Simulation summary

When an O atom (neighbours Ga at 1.84 Å (which has 3 O), Ga at 1.89 Å (4 O), In at 2.19 Å (5 O); 2.79 Å from the defect) at an O vacancy (charge +1; the missing O was bonded to 1 In, 1 Ga and 2 Zn; nearest metals Ga at 1.8 Å, In at 2.1 Å, Zn at 2.3 Å, Zn at 2.5 Å and In at 3.6 Å) in amorphous InGaZnO4 cooled from the melt at 270 K/ps is calculated with HSE06 on r2SCAN geometries (remark: a learned potential made the glass; this form is never the stable one in HSE06), the s-projected atomic spin population (PAW sphere) is 0.007 electrons and the p-orbital spin population in the atom's PAW sphere is 0.040 electrons.